crystal & symmetry & case & functional & remark & result \\
\hline
substitutional N on the O site in amorphous In-Zn-O (In:Zn = 1:5) & - & on a fourfold-coordinated O site with Zn (2.08, 2.08 Å) and In (2.20, 2.31 Å) neighbors in the defect-free host & r²SCAN & a learned potential made the glass; not checked against measurements, and a related check on crystals missed; a single hole may be bound too weakly; one site in one model & effective correlation energy U 0.15 eV \\
IrAl & Pm$\bar{3}$m & free-standing 0.48 nm diameter [100] nanowire, modeled as a periodic Al$_2$Ir$_2$ cell of 4 atoms & r²SCAN & - & N$_{broken}$/N$_{bulk}$ for bonds no longer than 3.11 Å in the ideal cut 50 %; proportion of under-coordinated atoms in the unrelaxed, as-cut geometry 100 % \\
gas-phase reaction AlF2I → AlFI + F & - & - & a collision-limit estimate on ωB97M-V//PBE0-D3(BJ) with Lindemann falloff & not checked against measurements & log10(k$_{max}$ / s⁻¹) at 300 °C in 100 Pa N$_2$, with k$_{max}$ an upper bound on the rate constant -43.4 \\
reaction Me-amd* → CH3CNCH3* + CH3N* on Al-terminated RuAl(100) & - & Me-amd: N,N'-dimethylacetamidinate & rev-vdW-DF2 & - & N-C bond length in the transition state (breaking bond) 2.00 angstrom; absolute value of the transition-state imaginary frequency, frozen slab 287 cm⁻¹; net atomic Bader charges summed over the adsorbate in the transition state -2.36 e; ΔZPE‡ (forward) -0.12 eV \\
V$_3$Ga$_2$N & P4$_1$32 & cell and coordinates from the r²SCAN meta-GGA & r2SCAN + Boltzmann transport with a constant relaxation time & this method missed its lab check on Hall coefficients for a constant mean free path; a lower, magnetic state may exist; the mean Hall coefficient's sign depends on the scattering that is assumed & normal Hall coefficient at 295 K (low field, negative for n-type conduction) -9.35 ×10⁻¹⁰ m³/C \\
zinc-blende InP & F-43m & Zr on In's site, charge +1, no free-carrier scattering, 1e20 defects/cm³, 300 K, relaxation-time approximation & HSE06 (partly with r2SCAN force constants) + T-matrix and Boltzmann transport & the same calculation in r2SCAN missed its lab check on dopants that give free carriers; the defect's scattering is probably a little low & upper cutoff frequency for 50% of the cumulative phonon thermal conductivity 1.4 THz; phonon mean-free-path threshold below which 50% of heat conduction occurs 340 nm \\
WSi$_2$ & I4/mmm & free-standing 0.95 nm diameter [110] nanowire, longitudinal transport at 300 K, one 24-atom W$_8$Si$_{16}$ unit per period & PBEsol + non-self-consistent spin-orbit coupling on rescaled r2SCAN geometries & not checked against measurements; partly reconstructed from the ideal cut & ballistic conductance G$_b$ 2.48 G₀; area-normalized ballistic conductance 0.272 ×10¹⁵ S/m²; ballistic conductance per area normalized to the bulk value 2.06; conductivity relative to bulk at the same constant relaxation time 0.800 \\
gaseous Mo(allyl)2⁺ & - & quartet, cation of: bis(allyl)molybdenum & ωB97X-D3(BJ) & - & net atomic charge of molybdenum in the Hirshfeld scheme 0.65 e; Hirshfeld charge on each allyl ligand 0.17 e; unpaired spin population on molybdenum from Hirshfeld analysis 2.71; Hirshfeld spin population on each allyl ligand 0.14 \\
clean Si(001)-2×1 & - & reaction BH3(g) → BH2* + H* (dissociative adsorption; BH2 goes to the As atom and H to the Si atom) at the two atoms of one dimer (bare Si and bare As), 2.36 nm² cell & HSE06-D3(BJ)//r2SCAN+rVV10 & r2SCAN+rVV10 missed its lab check on barriers; a barrierless path may exist; a higher saddle may lie on the way; its electronic state is in doubt; the saddle may be that of another motion & E$_{TS}$ relative to separated reactants -0.90 eV \\
a-Si$_3$N$_4$ with an areal density of 4.3 per nm² for NH$_2$ and 4.3 per nm² for NH & - & reaction [C5H7O2]* + Ru(EtCp)(dmpd) → dmpd* + [C5H7O2]Ru(EtCp) (Ru(EtCp)(dmpd) = (2,4-dimethylpentadienyl)(ethylcyclopentadienyl)ruthenium) at a full inhibitor layer of acetylacetone (enol) (bound by Hacac + NH2* → C5H7O2* + NH3; 3.4 per nm²), 1.16 nm² periodic slab, gas held at 10 Pa & transition-state theory on rev-vdW-DF2//r2SCAN+rVV10 & not checked against measurements; a structure isn't fully relaxed; from a constrained structure, not a true saddle; its edge-sharing tetrahedra may be unusually reactive; one patch of a glass that a learned potential made; the slab has a lower form; with estimated vibrations & base-10 logarithm of the unimolecular rate constant from the adsorbed state in s⁻¹ at 250 °C -63.9 \\
amorphous ternary oxide containing gallium and zinc in a mole ratio of 2 to 1 & - & Ga atom (neighbours O at 1.86, 1.87, 1.87 and 1.89 Å; H at 1.95 Å; nearest metal Ga at 2.72 Å; 1.95 Å from the defect) at an O vacancy holding two H (charge +1; as two H on metals; the missing O was bonded to 2 Ga and 2 Zn; nearest metals Ga at 2.2 Å, Zn at 2.4 Å, Ga at 2.4 Å, Zn at 2.6 Å and Ga at 3.6 Å) & r²SCAN & a learned potential made the glass; this method's Ga and In couplings were 30 to 70% too small in two measured radicals; the isotropic part lacks core polarization; this form is never the stable one in HSE06 & isotropic ⁶⁹Ga hyperfine interaction A$_{iso}$ -158 MHz; smallest-magnitude principal component of the ⁶⁹Ga HFC tensor -146 MHz; ⁶⁹Ga hyperfine coupling A$_{yy}$ (intermediate-magnitude principal value) -161 MHz; ⁶⁹Ga hyperfine coupling A$_{zz}$ (largest-magnitude principal value) -168 MHz \\
reaction SnFCl$_2$(g) + e⁻ → SnFCl⁻(g) + Cl(g) & - & - & CCSD(T)//ωB97X-D3(BJ) & not checked against measurements & reaction threshold energy from thermochemistry at 0 K 0.31 eV \\